Calculations on diffusion of Ca along the Rh(111)–α-Al2O3(0001) coincidence boundary, Al2O3 being Al-terminated (matched at 3:1 surface cells, rotated by 30°, Al2O3 strained by -2.2% and -2.2%) with r²SCAN (remark: this method missed its lab check; an idealized interface; the cell's two interfaces act on each other across the thin layer) yield a migration energy of the Ca–vacancy pair on Rh sites along [-101] of 2.32 eV and a migration energy of the Ca–vacancy pair on Rh sites along [1-21] of 2.32 eV.